At the HSE06 on r2SCAN geometries level, an O atom (bonded to 2 In and 1 Zn; 3.80 Å from the defect) at an O vacancy holding two H (charge +2; as one H on metal and a hydroxyl; the missing O was bonded to 2 In and 2 Zn; nearest metals In at 1.9 Å, In at 2.1 Å, Zn at 2.4 Å, Zn at 3.1 Å and Ga at 3.6 Å) in InGaZnO$_{4}$ in a low-density amorphous state at 5.53 g/cm³ (remark: such values missed their lab check; a learned potential made the glass; the sign means little, as η is near 1) shows a quadrupole coupling C_Q of ¹⁷O of 3.60 MHz.

According to rev-vdW-DF2, an adlayer of NO on Ni/Si-terminated NiSi(111) (1.16 nm² cell) (remark: the surface itself rearranges) has a work function (6.9 per nm²) of 6.40 eV, a mean Bader charge per adsorbate (6.9 per nm²) of -2.07 e, a work function (8.6 per nm²) of 6.27 eV and a mean Bader charge per adsorbate (8.6 per nm²) of -1.61 e.

At the r2SCAN+rVV10//rev-vdW-DF2 level, atomic Ir adsorbed on Al/Ir-terminated IrAl(110) (remark: the same calculation in rev-vdW-DF2 missed its lab check) shows a formation energy (against Ir(s)) of 1.82 eV.

At the DD-r2SCAN level, a Ga$_{In}$ center in bixbyite indium(III) oxide in Ia-3 (on the In site with 6 O neighbours at a mean 2.18 Å, net spin 1 μB at charge +1 and 0 μB at charge 0) (remark: from an extrapolated curve; such values missed their lab check) shows a relaxation energy (charge +1, from the geometry of charge 0) of 0.95 eV and a Huang Rhys factor (charge +1, from the geometry of charge 0) of 30.

According to harmonic transition-state theory on rev-vdW-DF2, the elementary step cyclo[C(CHCH)CCHCHCH]* → cyclo[C(CCH)CCHCHCH]* + H* on the Rh(211) surface (remark: this method missed its lab check on barriers) has a log10 of the forward rate constant in s⁻¹ (200 °C) of 9.3, a log10 of the forward rate constant in s⁻¹ (300 °C) of 10.0, a log10 of the forward rate constant in s⁻¹ (400 °C) of 10.5 and a log10 of the backward rate constant in s⁻¹ (300 °C, per site at unit coverages) of 7.0.

According to DD-PBE0 on HSE06 geometries, N on O's site next to interstitial H in HfSiO4 in I41/amd (charge -1, spin 1/2, about C1 symmetry, nucleus: O with 1 Si at 1.61 Å and 2 Hf at 2.18 to 2.19 Å, 2.19 Å from the atom with the most spin) (remark: this charge is never the stable one) has an isotropic ¹⁷O hyperfine coupling a of 7.45 MHz, an axial ¹⁷O hyperfine coupling b (A∥ = a + 2b) of -1.54 MHz and a net spin on the atom (in its Voronoi cell) of 0.045 electrons.

According to HSE06 (partly with r2SCAN force constants) + T-matrix, a Mo$_{i}$ center in diamond (carbon) (neutral) (remark: not checked against measurements; from a small supercell, whose images affect the defect strongly) has a resonant phonon-scattering frequency of 7.1 THz.

At the PBEsol on r2SCAN+rVV10 geometries level, a free-standing (110) film of 5 cation layers cut from polar orthorhombic (Pmn21) HfO2 (indexed on a 3.4 × 5.1 × 3.8 Å cell, with 2 × (O replaced by NH) on each face per 47 Å² cell) (remark: not checked against measurements; sensitive to the arrangement of H) shows a magnitude of the difference between its faces' vacuum levels of 0.01 eV.

At the rev-vdW-DF2 level, CH$_{3}$NC(CH$_{3}$)O on the (0001) surface of ruthenium shows a net Bader charge on the adsorbate of -0.45 e, a work function change on adsorption (one adsorbate per 1.02 nm²) of -1.21 eV and a highest harmonic wavenumber of the adsorbate of 3070 cm-1.

At the transition-state theory on r2SCAN+rVV10 level, the reaction [C4H9S]* + MoOCl4 → Cl* + [C4H9S]MoOCl3 at a full inhibitor layer of butanethiol (bound by BuSH → C4H9S* + ½ H2; 5.6 per nm²) on TiN(100) (clean surface) (1.78 nm² cell, gas at 10 Pa) (remark: not checked against measurements; in the adsorbed product the ligand only bridges to the surface; other bonds change too; the reference layer relaxed to a lower form; with estimated vibrations) shows a Arrhenius activation energy of desorption of the gaseous product (400 °C) of 1.55 eV, a log10 of the prefactor of desorption of the gaseous product in s⁻¹ (400 °C) of 20.6 and a log10 of the rate constant of desorption of the gaseous product in s⁻¹ (400 °C) of 9.0.

At the ωB97M-V/C-PCM//B3LYP-D4 with no outer waters and a literature proton hydration energy level, the dissociation of aqueous [MoOF(OH)$_{2}$(H$_{2}$O)$_{2}$] into [MoOF(OH)$_{3}$]⁻, H⁺ and H$_{2}$O (remark: the same calculation in ωB97M-V/SMD missed its lab check) shows a pKa at 25 °C of -0.9.

According to ωB97M(2)//PBE0-D3(BJ), the gas-phase reaction GaEt3 + H2O → GaEt2(OH) + C2H6 (remark: not checked against measurements) has a reaction enthalpy at 298 K of -92.5 kJ/mol.

At the HSE06 + Boltzmann transport with a constant mean free path level, ZnZr$_{2}$ in I4/mmm (r2SCAN structure) (remark: the same calculation in r2SCAN missed its lab check; the lattice has imaginary phonons at 295 K in one or more functionals) shows an apparent carrier density from the size of the mean Hall coefficient at 295 K of 1.61 ×10²² cm⁻³ and a Hall mobility at 295 K per nm of mean free path of 2.81 cm²/(V s).

At the RPBE//r2SCAN+rVV10 level, an inhibitor layer of benzoic acid (bound by PhCOOH → C7H5O2* + ½ H2) on clean (110) facet of W (1.48 nm² cell) (remark: r2SCAN+rVV10 missed its lab check on layers' densities and losses) shows a saturation coverage (until sites run out or further molecules gain over 2.0 eV less than the first) of 2.0 molecules per nm².

At the r2SCAN-D4/SMD//B3LYP-D4 with no outer waters level, the aqueous equilibrium [Ag(H2O)5]⁺ + C2H4NO2⁻ ⇌ [Ag(C2H4NO2)(H2O)3] + 2 H2O (ligand, in any protonation state: glycinate) (remark: the same calculation in ωB97M-V/SMD missed its lab check; the method's mean absolute error on like measurements is 8.8 log units; a structure keeps a stray imaginary mode) shows a log10 of the binding constant at 25 °C of 8.8.

According to RPBE ΔSCF on r2SCAN+rVV10 geometries, a C atom (in C5H4; bonded to H and 2 C, and to Mo of the surface; one of 2 alike) of the adsorbed product of the step C5H5* → C5H4* + H* (earlier: Cp is adsorbed alone) on uncovered (110) face of molybdenum (coverage 0.89 per nm²) (remark: not checked against measurements; the product may have lower forms) has a core-level C 1s binding-energy shift (relative to C bonded to H and 2 C in gaseous CpH, 1.35 and 1.46 Å from its heavy neighbours, after adding the adsorbate-free surface's work function) of -1.18 eV.

At the r2SCAN meta-GGA level, zirconium diboride in P6/mmm (AlB2-type structure, in shear on (0001) along [1-100], other stresses relaxed) (remark: past the first instability in r2SCAN) shows a lowest phonon frequency (over a small supercell's wavevectors without the translations, negative if imaginary, at 24.5% shear strain) of -3.16 THz.

At the GGA-PBEsol level, oxygen-deficient Pb-doped rutile TiO$_{2}$ (1 Ti-site Pb and 1 O vacancy in 12 f.u.) (lowest arrangement found, stress-free, space group Pm, the ideal rutile cell's axes a ≤ b, single domain at 0 K and fixed strain) (remark: the same calculation in r2SCAN+rVV10 missed its lab check; the rutile cell is partly reconstructed; the rutile cell can't hold a distortion that may lower it; seems to include a switch that may be irreversible; the cell is polar, so this may be a frozen ferroelectric's response; undoped rutile TiO2 comes out much too soft) shows a permittivity between fields of ±1 MV/cm (along c) of 218, a polarization induced by 1 MV/cm (along c, in the stiffer sense) of 15.38 μC/cm², an energy density stored at 1 MV/cm (along c, in the stiffer sense) of 7.62 J/cm³, a polarization induced by 1 MV/cm (along c, in the softer sense) of 23.10 μC/cm² and an energy density stored at 1 MV/cm (along c, in the softer sense) of 9.45 J/cm³.

At the rev-vdW-DF2 on r2SCAN+rVV10 geometries level, the reaction Si-C + H2O → Si-OH + H-C of one molecule with one Si-C bond in OSG (SiCOH) with a Si-CH$_{2}$-Si to Si-O-Si ratio of 1:3 (Si$_{32}$C$_{16}$O$_{48}$H$_{32}$ cell) (at one 1.84 Å bond picked for a low transition state, with the attacked Si bonded to 2 O and 2 C, and the leaving C to 2 H and 2 Si at angles of 105°, 113° and 122° to the bond) (remark: barely checked against measurements; the glass is a bond-switching model; probably about 0.2 eV too low, to judge by coupled cluster on molecules) shows a transition-state energy (relative to the free gas and the empty glass) of 1.64 eV and an activation barrier (from the molecule's lowest state beside the bond) of 2.02 eV.

According to ωB97M-V//ωB97X-D3(BJ), ZrF$_{4}$(OH$_{2}$) → ZrF$_{4}$ + H$_{2}$O (gas phase) (remark: not checked against measurements) has a bond dissociation energy at 0 K of 0.71 eV.

According to HSE06-D3(BJ)//r2SCAN+rVV10, the etch step (*Si)3SiH + H2O2(g) → (*Si)3Si(OH) + H2O(g) (H2O2 replacing H) on Si(111):H with one H per top Si (1.15 nm² cell) (remark: not checked against measurements) has a reaction energy (from the separated reactants to the separated products) of -4.21 eV.

According to ωB97M-V/SMD//B3LYP-D4, the second transition state in the aqueous cleavage of the Sn-N bond of Sn(OH)3-NHSn(OH)3 (a cluster model of the oxidised surface of a nitride of Sn) by H2O2 (keeping its O-O bond) (3 further explicit waters, etchant at 1 mol/L, a path on which the metal first binds the new group; at this point: Sn-N breaks) has a Sn-N Wiberg bond order (bond to the leaving group) of 0.05, an intrinsic atomic orbital charge on the central Sn of 1.95 e and an intrinsic atomic orbital charge on the leaving N of -0.99 e.

According to ωB97M(2)//PBE0-D3(BJ), the gas-phase reaction Te(NMe2) → Te + NMe2 (remark: not checked against measurements; spin-orbit coupling is treated only roughly) has a bond dissociation enthalpy at 298 K of 195.2 kJ/mol.

At the ωB97M-V without VV10//ωB97X-D3(BJ) level, gaseous SnMe2(OMe)2 (name: dimethoxodimethyltin) shows a dipole moment of 1.67 D.